First-principles data

[DFT-PBEsol] Ti-Ta-Ir compound Ti2TaIr, (110) slab, approximately 9 Å thick, with Ni on the outermost Ir sites: mean nearest-neighbor separation = 2.574 Å, separation of the outermost nuclei along the surface normal = 6.525 Å, separation between a replacement atom and the closest atom in the rest of the thin film = 2.460 Å
[PET-OMat-S (machine-learned potential)] Fe-Ni compound Fe3Ni7 (C2/m): volume per atom = 11.1 Å³/atom
[DFT-PBEsol] Ta-Ni compound TaNi5 (C2/m) (remark: without LO-TO splitting): highest-frequency Γ mode without LO–TO splitting = 268 cm^-1
[HISS] W-Ni compound WNi2 (Immm), (110) surface plane, 6.4 Å thick film: N(E) within ~0.2 eV of EF = 0.431 states/eV per atom
[DFT-r2SCAN] rock-salt HfC (Fm-3m), Ir substituting for Hf, 1 in 16: substitution energy E_sub = 4.72 eV
[r²SCAN+D3(BJ)] AgNCO (P2_1/m), neutral C vacancy, calculated in a cell of 32 atoms: net spin magnetisation per cell = 2 μ_B, largest atomic spin magnetic moment = 0.488 μ_B
[DFT-HSE06] antiperovskite Co3CuN, B-for-N substitution, 1/8 substitution: net spin magnetisation per cell = 43.8 μ_B, largest atomic spin magnetic moment = 1.956 μ_B
[DFT-PBEsol] Li4SiGeS6 (Cm): bulk modulus = 40 GPa
[PET-MAD-S 1.6 (machine-learned potential)] zirconium ruthenium silicide Zr3Ru2Si4 (C2/m): volume per atom = 16.4 Å³/atom
[MACE-MPA-0 (machine-learned potential)] vanadium hafnium niobium carbide VHf2NbC4 (P-1), B-for-C substitution (next to 3 Hf, 1 Nb and 2 V), 1/16 substitution: substitution energy E_sub = 0.49 eV
[r²SCAN+rVV10+SOC] Ti-Nb-Ru-Al compound TiNb2Ru6Al3 (C2/m), Cd-for-Al substitution (site 2 of 2), 1/6 substitution: N(E) within ~0.4 eV of EF = 0.568 states/eV per atom
[DFT-HSE06] Mn-Au-Sn compound MnAu2Sn6 (Immm), (001) surface plane, 14.3 Å thick film: net magnetic moment μ = 0.35 μB/atom